Compound; Case; Functional; Remark; Result
Mn segregated to the coincidence interface between Cu(111) and W(110); substituting on the most compressed Cu site, one solute atom per 1.11 nm², matched at 10:8 surface cells, rotated by 5.3°, W strained by -0.3% and -2.3%; r2SCAN; "not checked against measurements; an idealized interface, with no sites tried inside the W"; segregation energy relative to a substitutional site in bulk Cu (negative = favorable segregation) 0.01 eV
SiH(SiH3)2-SiH3 + HO2⁻ (aqueous Si–Si cleavage, O–O bond retained, Si cluster model); 3 additional explicit water molecules, 1 M etchant, associative pathway, not the lowest path found; LC-ωPBE-D3(BJ)/SMD//B3LYP-D4; this method missed its lab check; ΔG‡ at 25 °C (maximum rise in G from the reactants or any prior minimum) 101.7 kJ/mol
reaction Co(Me-amd)* → Co* + Me-amd* on Si-terminated CoSi2(111); Me-amd: N,N'-dimethylacetamidinate; r2SCAN+rVV10//rev-vdW-DF2; "the same calculation in rev-vdW-DF2 missed its lab check; no saddle was found on the path"; Ea along the proposed path (from the adsorbed reactant) 0.82 eV
ordinary In–O bond in the vicinity of the interface of amorphous HfO2 on amorphous InGaZn4O7; 0.7 Å into the amorphous InGaZn4O7 from interface 2, total charge 0, reaction: among the atoms of In-O + H2O, a step that breaks Zn-O, O-Hf, Hf-O, Hf-O and O-H and forms In-O, Zn-O, Hf-O and O-H; r2SCAN; "one path at one site in one model; a more direct path may be much lower; not checked against measurements"; "energy barrier from the initial state to the transition state 0.47 eV; reverse energy barrier 0.45 eV"
fluorine-terminated wurtzite ZnO(0001) with 5.6 F/nm² in bridging sites, after HF adsorption at 3.7 molecules/nm²; lateral cell area of 1.08 nm²; r2SCAN+rVV10; "a rebuilt layer, which a real surface needn't reach; from a provisional projection; the polar slab has an unscreened field"; "H-O ICOHP (avg.), added H attached to 1 O -9.30 eV; ⟨ICOBI⟩(H–O), added H, CN_O = 1 0.80"
the gas-phase reaction PMe3 + NH3 → PMe2(NH2) + CH4; -; transition-state theory on PBE0-D3(BJ); "not checked against measurements; the barrier from the reactants' complex may be much higher"; "decadic logarithm of the rate per molecule (s⁻¹) at T = 200 °C with 100 Pa of the co-reactant -27.2; decadic logarithm of the rate per molecule (s⁻¹) at T = 300 °C with 100 Pa of the co-reactant -21.9; decadic logarithm of the rate per molecule (s⁻¹) at T = 400 °C with 100 Pa of the co-reactant -18.1"
single gas-phase pair of neutral P and La atoms; lowest state found, referenced to the free atoms; scalar-relativistic ωB97M-V; not checked against measurements; "interaction potential at an internuclear distance of 0.25 Å 8791.1 eV; interaction potential at an internuclear distance of 0.3 Å 5827.7 eV; interaction potential at an internuclear distance of 0.35 Å 3929.8 eV; interaction potential at an internuclear distance of 0.4 Å 2744.0 eV; interaction potential at an internuclear distance of 0.45 Å 1987.9 eV; interaction potential at an internuclear distance of 0.5 Å 1485.1 eV"
bare Ru(0001) slab; "reaction HfCl4 → HfCl4* (between the inhibitors) at a full inhibitor layer of pivalic acid (bound by tBuCOOH → C5H9O2* + ½ H2; 3.8 per nm²), less one molecule per cell,, lateral cell area: 1.57 nm²"; r2SCAN+rVV10; "not checked against measurements; other bonds change too; the inhibitors move aside, over an unknown barrier"; ΔEr for forming the adsorbed products from the non-interacting reactants -2.90 eV